First-principles data

Formula & Case & Theory & Remark & Core-level F 1s binding-energy shift (relative to F bonded to Xe in gaseous XeF2, after adding the adsorbate-free surface's work function) [eV] \\
\hline
clean, distorted cubic TaN(100) surface & F atom (bonded to Ta of the surface; one of 2 alike) of reacted XeF2 (split into Xe (on Ta) and 2 × F (on Ta)), adsorption density 0.65 nm⁻² & RPBE ΔSCF on r2SCAN+rVV10 geometries & not checked against measurements; the thin slab distorts; the surface is metastable, as it has a lower form; the slab is probably too thin, so it may be 0.4 eV off; other products may be lower & -3.82 \\